The reaction O-H* + CoCp2 → O-Co(C5H5)* + CpH (CoCp2 = bis(cyclopentadienyl)cobalt) at a full inhibitor layer of acetic acid (bound by AcOH + OH* → C2H3O2* + H2O; 3.4 per nm²) on amorphous SiO2 with 4.1 OH per nm² (1.45 nm² cell, gas at 10 Pa) was studied in transition-state theory on HSE06-D3(BJ)//r2SCAN+rVV10 (remark: not checked against measurements; an unconfirmed saddle; one patch of a glass that a learned potential made; the slab has a lower form; with estimated vibrations), where its Arrhenius activation energy of the reaction from the adsorbed state (250 °C) equals 1.80 eV, its log10 of the rate constant of the reaction from the adsorbed state in s⁻¹ (250 °C) equals -6.5, its log10 of the reverse rate constant in s⁻¹ (250 °C) equals 9.1 and its log10 of the reaction probability per collision (250 °C) equals -17.6.